| Formula | Symmetry | Case | Theory | Remark | Result |
|---|---|---|---|---|---|
| gas-phase dissociative ionization e⁻ + Ru(acac)(CO)2 → Ru(acac)(CO)⁺ + CO + 2 e⁻ | - | acac: acetylacetonato | B2GP-PLYP-D3(BJ)//ωB97X-D3(BJ) | not checked against measurements | thermochemical threshold energy at 0 K 9.74 eV |
| am-InGaZnO4 | - | O atom (bonded to 2 In and 1 Ga at 1.86 to 2.14 Å), sample 1, generated by quenching, no defect introduced | r2SCAN meta-GGA | such values missed their lab check; a learned potential made the glass; the sign means little, as η is near 1 | quadrupole coupling C_Q of ¹⁷O 3.71 MHz; field-gradient asymmetry η 0.93 |
| bond scission of adsorbed CH3N(CH)CH3 that gives CH3N(C)CH3* and H* on rhodium (111) | - | - | harmonic transition-state theory on RPBE//rev-vdW-DF2 | - | log10 of the forward rate constant in s⁻¹ (200 °C) 10.8; log10 of the forward rate constant in s⁻¹ (300 °C) 11.3; log10 of the forward rate constant in s⁻¹ (400 °C) 11.7; log10 of the backward rate constant in s⁻¹ (300 °C, per site at unit coverages) 1.7 |
| one Cl2 molecule on free-standing monolayer h-BN with a ten-atom hole (two fused rings) whose 8 rim atoms each carry one H | - | the relaxed defect's two sides differ, and one is called the upper | rev-vdW-DF2 on r²SCAN+rVV10 geometries | r2SCAN+rVV10 missed its lab check on the few such cases measured; the molecule can also react with the sheet; partly strain, at r2SCAN+rVV10's lattice constant | energy relative to the free gas (at the transition state for passing through) 0.069 eV; barrier to pass through the sheet from its physisorption well on the upper side 0.37 eV; barrier from its well within the opening to the highest point of its way through 0.111 eV |
| a-In–Ga–Zn–O with cation ratio In:Ga:Zn = 2:1:1 | - | O atom (neighbours Ga at 1.85 Å (which has 4 O), Zn at 1.95 Å (4 O), Zn at 2.05 Å (5 O), Zn at 2.07 Å (4 O); 2.57 Å from the defect) at interstitial H (charge -1; as H on metal; nearest metals Zn at 1.7 Å, Zn at 1.8 Å, In at 2.1 Å, In at 3.1 Å and In at 3.3 Å) | HSE06 on r²SCAN geometries | such values missed their lab check; a learned potential made the glass; usually not the lowest form at this charge; the sign means little, as η is near 1 | quadrupole coupling C_Q of ¹⁷O -2.55 MHz; field-gradient asymmetry η 0.90 |
| rutile-structured TiO2 with Ti-site Zr substitution (1 in 8 f.u.) | - | (101) film coherently strained to SnO2, space group P1, axes of the ideal rutile cell | r²SCAN+rVV10 | not checked against measurements; for one orientation of the dopants; the cell is polar, so this may be a frozen ferroelectric's response; undoped rutile TiO2 comes out much too soft; includes local shifts around the defects | ionic polarization from formal charges 6.3 μC/cm² |
| HfN | Fm-3m | (110) cleavage, stepped cut, 4.52 × 6.40 Å cell | RPBE on rescaled r²SCAN geometries | not checked against measurements | relaxed work of separation (both faces together, for the lowest structure found in r2SCAN) 3.69 J/m² |
| (101) surface of α-cristobalite SiO2 with a single-silanol density of 4.9 nm⁻² | - | etch step (*O)3Si(OH) + H2O(g) + NH3(g) → (*O)2Si(OH)2 + *OH + NH3(g) (H2O breaking the Si-O back bond, with NH3 as the proton's relay), 1.63 nm² slab model | transition-state theory on rev-vdW-DF2//r²SCAN+rVV10 | r2SCAN+rVV10 missed its lab check on barriers; the products lie above the transition state | log10 of the rate constant of crossing the barrier in s⁻¹ (from the adsorbed state, 25 °C) -5.6; log10 of the rate constant of crossing the barrier in s⁻¹ (from the adsorbed state, 250 °C) 1.6; log10 of the rate constant of crossing the barrier in s⁻¹ (from the adsorbed state, 600 °C) 5.4 |
| a-In–Ga–Zn–O with cation ratio In:Ga:Zn = 4:1:1 | - | O atom (bonded to 3 In and 1 Ga; 3.35 Å from the defect) at an O vacancy (charge 0; the missing O was bonded to 3 In and 1 Zn; nearest metals In at 1.9 Å, In at 2.0 Å, In at 2.4 Å, Zn at 2.7 Å and Ga at 3.6 Å) | r2SCAN meta-GGA | not checked against measurements; a learned potential made the glass; it may ionize in a larger cell; with the core hole its sign may differ | initial-state O 1s binding-energy shift (relative to its element's mean in the defect-free film) 0.29 eV; initial-state O 1s binding-energy shift (relative to the same atom without the defect) 0.27 eV |
| the gas-phase dissociation InH2Ph → InH2 + Ph | - | - | B2GP-PLYP-D3(BJ)//ωB97X-D3(BJ) | not checked against measurements | bond dissociation energy at 0 K 3.29 eV |
| amorphous In-Ga oxide (In:Ga = 2:1) | - | metal with a share of the trapped electrons at an O vacancy (charge 0) | LAK on r²SCAN geometries | such values missed their lab check, which had only other elements; a learned potential made the glass; some sites may ionize in a larger cell; some sites include a lasting rearrangement of the glass | size of the quadrupole coupling C_Q of ¹¹⁵In (mean over 10 sites where that is In) 232 MHz; size of the quadrupole coupling C_Q of ¹¹⁵In (lowest of 10 sites where that is In) 75 MHz; size of the quadrupole coupling C_Q of ¹¹⁵In (highest of 10 sites where that is In) 401 MHz; scatter (1σ) of the size of the quadrupole coupling C_Q of ¹¹⁵In (over 10 sites where that is In) 95 MHz; size of the quadrupole coupling C_Q of ¹¹⁵In (mean over the 5 sites where it's bonded to 4 O) 253 MHz; size of the quadrupole coupling C_Q of ¹¹⁵In (mean over the 4 sites where it's bonded to 5 O) 187 MHz |
| Ir(111)-(2×2) with 0.25 ML of O in fcc sites | - | Br atom (bonded to Ir of the surface; one of 2 alike) of reacted Br2 (split into 2 × Br (on Ir)), surface concentration Γ = 0.98 nm⁻² | r²SCAN on r²SCAN+rVV10 geometries | other products may be lower | Bader charge of Br (ground state) -0.26 e; Bader charge of Br (with the core hole, counting its charge) 0.12 e; adsorbate's gain of Bader electrons with the core hole (which overstates the charge transfer) 0.66 |